DFT results

Compound; Space group; System; Functional; Remark; Result
AlSiTe; R-3m; -; r2SCAN+rVV10; -; "ρ 3.727 g/cm3; average nearest-neighbor distance 2.498 angstrom; cell length a 3.995 angstrom; cell parameter along the c axis 35.34 angstrom; mean distance between the tellurium site and the 3 closest atoms 2.644 angstrom"
CsIrTe2; R-3m; -; r2SCAN; -; atomic volume 31.0 Å³ per atom
ScBrI₂; Cm, #8; -; HSE06+D3; without LO-TO splitting; maximum zone-center phonon frequency (no LO-TO splitting) 342 1/cm
CuCsTe; P6̄m2, #187; -; PBEsol; doubtful; "mean high-frequency relative permittivity 8.043; mean κ_lat (T = 300 K) 2.250 W/(m·K); phonon thermal conductivity perpendicular to the c-axis at 300 K 2.653 W/(m·K); c-axis κ_lat at 300 K 1.444 W/(m·K); average lattice thermal conductivity of the isotopically pure crystal at 300 K 2.262 W/(m·K); direction-averaged n(0) 2.836"
RuScCa₂O₆; Fm3̄m, #225; -; r2SCAN+SOC; not the ground state; "maximum spin magnetic moment on a single atom 2.043 μB; maximum absolute site-resolved orbital moment m_orb 0.021 μB"
B₂PAs; P4̄m2, #115; -1.2% uniaxial strain along [100]; PBEsol on HSE06 bands + SOC; doubtful; "mean mobility of electrons over crystal directions at 300 K 805.2 cm²/Vs; longitudinal electron mobility (parallel to stress, 300 K) 566.1 cm²/Vs; average electron mobility perpendicular to the stress at 300 K 924.7 cm²/Vs; μ_p at 300 K (isotropic average) 3442 cm²/Vs; longitudinal hole mobility μ_h (along the stress, T = 300 K) 6147 cm²/Vs; mean hole mobility transverse to the applied stress at 300 K 2090 cm²/Vs"
Zn₂Ag₃Ta; P4/mmm, #123; -; r2SCAN; -; "ρ 10.91 g/cm3; average nearest-neighbor distance 2.772 angstrom; cell length a 2.858 angstrom; cell parameter along the c axis 11.84 angstrom; average distance from the Ag site to its first coordination shell 2.930 angstrom"
CsK3Cl4; Cmmm; +4.5% biaxial strain in the (010) plane, other dimensions held; HSE06; -; "average nearest-neighbor distance 3.241 angstrom; shortest Cl–neighbor distance in the first coordination shell 3.148 angstrom; longest Cl bond length in the first coordination shell 3.520 angstrom"
Sn₄C₃Ge; I4̄2m, #121; -; PET-MAD-S 1.6 (machine-learned potential); -; heat of formation 0.72 eV atom⁻¹
Zn₄CdTe₅; P3m1, #156; -; DD-r2SCANH; -; calculated direct band gap 2.139 eV
BiIn₂AgI₆; R3, #146; -; HISS; -; atomic volume 41.9 Å³ per atom
HgSc2Se2Te2; C2; -1.5% biaxial strain in the (001) plane; SevenNet-0 (machine-learned potential); -; "strain energy 1.683 meV atom⁻¹; ⟨σ_∥⟩ (tension positive) -0.545 GPa"
calcite CaCO3; R-3c; +2.25% biaxial strain in the (10-10) plane, other dimensions held; MN12-SX; -; calculated direct band gap 7.107 eV
BiInSe3; R3m; at 3 GPa; r2SCAN+D3(BJ); -; minimum optical phonon frequency ω_min at the Γ point (imaginary modes negative) 48.25 1/cm
Au₂Nb₂Sr; I4/mmm, #139; -; LDA; -; atomic volume 21.0 Å³ per atom
Ca₂OS; R3̄m, #166; -; LAK; -; CBM effective mass 0.51 m0
Pd3Sn4; C2/m; -; PBEsol; -; B_0 109 GPa
MnAgO₂; C2/m, #12; +2% biaxial strain in the (100) plane; LDA; not the ground state; net spin moment 0.98 Bohr magnetons per atom
PdTa; Pmma, #51; -; HSE06; -; minimum optical phonon frequency ω_min at the Γ point (imaginary modes negative) -32.94 1/cm
In2Al3P4Sb; R3m; +2% biaxial strain in the (11-20) plane; r2SCAN; -; atomic volume 24.9 Å³ per atom
barium aluminum tantalate; Fm3̄m, #225; -; LDA; -; heat of formation -3.44 eV atom⁻¹
SiBr2Cl; C2/m; -; HSE06+D3; -; minimum optical phonon frequency ω_min at the Γ point (imaginary modes negative) 16.25 1/cm
Au₂ScBa; P4/mmm, #123; -; HSE06; -; heat of formation -0.67 eV atom⁻¹
GaAl₃C₂O₂; Fmm2, #42; -; SCAN+rVV10; -; atomic volume 11.3 Å³ per atom